{"compound": "transition state of the gas-phase oxygen transfer MoCl4 + N2O → MoOCl4 + N2", "system": "via the spin-triplet route", "method": "ωB97X-D3(BJ)", "modulus of the imaginary frequency ω‡ [cm-1]": 800, "sum of Hirshfeld atomic charges Σq over the fragment from reactant 1 [e]": 0.15, "net spin population (α − β) on the first reactant moiety": 1.24}
{"compound": "TS of the addition reaction CrO₂Cl₂(g) + NH₃(g) → CrO(NH₂)(OH)Cl₂(g)", "system": "via the spin-singlet route", "method": "ωB97X-D3(BJ)", "modulus of the imaginary frequency ω‡ [cm-1]": 1057, "sum of Hirshfeld atomic charges Σq over the fragment from reactant 1 [e]": -0.11}